| formula | case | theory | remark | result |
|---|---|---|---|---|
| the reaction CF2O* → CF2* + O* on Mo(110) | - | harmonic transition-state theory on rev-vdW-DF2 | this method missed its lab check on barriers | log10 of the forward rate constant in s⁻¹ (200 °C) 11.8; log10 of the forward rate constant in s⁻¹ (300 °C) 12.0; log10 of the forward rate constant in s⁻¹ (400 °C) 12.2; log10 of the backward rate constant in s⁻¹ (300 °C, per site at unit coverages) 2.4; log10 of the reaction probability per collision from the gas (300 °C) 0.0 |
| the reaction AlCl3F* → AlCl2F* + Cl* on Al-terminated Al3Ti(110) | - | harmonic transition-state theory on RPBE//rev-vdW-DF2 | - | log10 of the forward rate constant in s⁻¹ (200 °C) 12.4; log10 of the forward rate constant in s⁻¹ (300 °C) 12.4; log10 of the forward rate constant in s⁻¹ (400 °C) 12.4; log10 of the backward rate constant in s⁻¹ (300 °C, per site at unit coverages) 8.2 |
| C6* (chain) → CCCC* + C2* on Al-terminated RuAl(100) | chain-C6: a chain of bare carbon atoms | harmonic transition-state theory on RPBE//rev-vdW-DF2 | - | log10 of the forward rate constant in s⁻¹ (200 °C) -6.5; log10 of the forward rate constant in s⁻¹ (300 °C) -3.2; log10 of the forward rate constant in s⁻¹ (400 °C) -0.9; log10 of the backward rate constant in s⁻¹ (300 °C, per site at unit coverages) 2.1 |
| RhCl(CO)<sub>2</sub>* + H* → Rh(CO)<sub>2</sub>* + HCl* over Rh(111) at an H precoverage of 11.9 per nm² | slab area 1.01 × 10⁻¹⁴ cm² per cell | harmonic transition-state theory on rev-vdW-DF2 | this method missed its lab check on clean surfaces' barriers; no saddle was found on the path; may be too fast, as any rise to the separated fragments isn't counted | log10 of the forward rate constant in s⁻¹ (200 °C, per site at unit coverages) 0.8; log10 of the forward rate constant in s⁻¹ (300 °C, per site at unit coverages) 3.5; log10 of the forward rate constant in s⁻¹ (400 °C, per site at unit coverages) 5.5 |
| surface reaction Mo(NH<sub>2</sub>)F<sub>6</sub>(ads) → Mo(HF)(NH)F<sub>5</sub>(ads) on Mo/N-terminated β-Mo<sub>2</sub>N(001) | - | harmonic transition-state theory on rev-vdW-DF2 | this method missed its lab check on barriers; only an estimate, as no saddle converged | log10 of the forward rate constant in s⁻¹ (200 °C) 1.7; log10 of the forward rate constant in s⁻¹ (300 °C) 3.6; log10 of the forward rate constant in s⁻¹ (400 °C) 5.0 |
| reaction cyclo[C(CH(CH3)2)CHCHC(CH3)(O)CHCH]* → cymene* + O* on Ru(10-11) | cymene: p-cymene | harmonic transition-state theory on optB88-vdW//rev-vdW-DF2 | the same calculation in rev-vdW-DF2 missed its lab check on barriers | log10 of the forward rate constant in s⁻¹ (200 °C) 9.1; log10 of the forward rate constant in s⁻¹ (300 °C) 9.8; log10 of the forward rate constant in s⁻¹ (400 °C) 10.4; log10 of the backward rate constant in s⁻¹ (300 °C, per site at unit coverages) -1.0 |
| Ti(C<sub>2</sub>H<sub>5</sub>)F<sub>3</sub>* ⟶ Ti(C<sub>2</sub>H<sub>4</sub>)F<sub>3</sub>* + H* at the Al-terminated (110) facet of γ-phase TiAl | - | harmonic transition-state theory on RPBE//rev-vdW-DF2 | the barrier may be too low, as DFT didn't follow the whole path | log10 of the forward rate constant in s⁻¹ (200 °C) 6.7; log10 of the forward rate constant in s⁻¹ (300 °C) 7.8; log10 of the forward rate constant in s⁻¹ (400 °C) 8.6; log10 of the backward rate constant in s⁻¹ (300 °C, per site at unit coverages) 10.5 |
| the reaction cyclo[CH2CH2CH2CHCH]* → cyclo[CH2CH2CHCHCH]* + H* on Ir(111) | - | harmonic transition-state theory on rev-vdW-DF2 | this method missed its lab check on barriers | log10 of the forward rate constant in s⁻¹ (200 °C) 9.0; log10 of the forward rate constant in s⁻¹ (300 °C) 9.8; log10 of the forward rate constant in s⁻¹ (400 °C) 10.4; log10 of the backward rate constant in s⁻¹ (300 °C, per site at unit coverages) 6.7; log10 of the reaction probability per collision from the gas (300 °C) 0.0 |
| the reaction CN* → C* + N* on N/Ti-terminated TiN(100) | - | harmonic transition-state theory on RPBE//rev-vdW-DF2 | a much lower path may exist | log10 of the forward rate constant in s⁻¹ (200 °C) -27.5; log10 of the forward rate constant in s⁻¹ (300 °C) -20.6; log10 of the forward rate constant in s⁻¹ (400 °C) -15.8; log10 of the backward rate constant in s⁻¹ (300 °C, per site at unit coverages) 6.5 |
| surface step CH<sub>2</sub>C(ads) → CHC(ads) + H(ads) on CsCl-structured RuSi(110) with mixed Ru/Si termination | - | harmonic transition-state theory on RPBE//rev-vdW-DF2 | - | log10 of the forward rate constant in s⁻¹ (200 °C) -1.3; log10 of the forward rate constant in s⁻¹ (300 °C) 1.3; log10 of the forward rate constant in s⁻¹ (400 °C) 3.2; log10 of the backward rate constant in s⁻¹ (300 °C, per site at unit coverages) 7.3 |
| SiH<sub>2</sub>* → SiH* + H* on Cu(111) | - | harmonic transition-state theory on r2SCAN+rVV10//rev-vdW-DF2 | the same calculation in rev-vdW-DF2 missed its lab check on barriers | log10 of the forward rate constant in s⁻¹ (200 °C) 11.1; log10 of the forward rate constant in s⁻¹ (300 °C) 11.5; log10 of the forward rate constant in s⁻¹ (400 °C) 11.8; log10 of the backward rate constant in s⁻¹ (300 °C, per site at unit coverages) 10.8 |
| CoH(PF<sub>3</sub>)<sub>2</sub>* → Co(PF<sub>3</sub>)<sub>2</sub>* + H* on Co(0001) | - | harmonic transition-state theory on rev-vdW-DF2 | this method missed its lab check on barriers | log10 of the forward rate constant in s⁻¹ (200 °C) 9.4; log10 of the forward rate constant in s⁻¹ (300 °C) 10.1; log10 of the forward rate constant in s⁻¹ (400 °C) 10.6 |